| crystal | case | functional | remark | result |
|---|---|---|---|---|
| interface model of orthorhombic Hf₀.₅Zr₀.₅O₂(100) on a-SiO₂ | O atom (bonded to 2 Si at 1.60 to 1.61 Å with an angle of 131°; 4.4 Å from the defect's centre; 2.0 Å into the amorphous SiO2 from the interface) at an O vacancy (charge +2; 0.7 Å into the amorphous SiO2 from the interface) in a stack | PBEsol ΔSCF on HSE06 geometries | atoms' shifts narrowly missed their lab check; one small model of the interface; the alloy is an ordered stand-in; atoms move off their sites; includes this model's interface dipole; not converged with the cell's size | core-level O 1s binding-energy shift (relative to the mean line inside the orthorhombic Hf0.5Zr0.5O2 without the defect) 1.51 eV; initial-state part of the O 1s shift (relative to the mean line inside the orthorhombic Hf0.5Zr0.5O2 without the defect) 0.02 eV |
| amorphous In-Ga-Zn oxide (In:Ga:Zn = 1:3:6) | O atom (neighbours Zn at 1.91 Å (which has 3 O), Zn at 1.96 Å (5 O), In at 2.08 Å (4 O); 2.77 Å from the defect) at an O vacancy (charge 0; the missing O was bonded to 1 In, 1 Ga and 2 Zn; nearest metals Ga at 1.7 Å, Zn at 1.7 Å, Zn at 1.9 Å, In at 2.8 Å and Ga at 3.5 Å) | LAK ΔSCF on r2SCAN geometries | not checked against measurements; a learned potential made the glass | ΔBE(O 1s) relative to the O mean in the defect-free film -0.74 eV |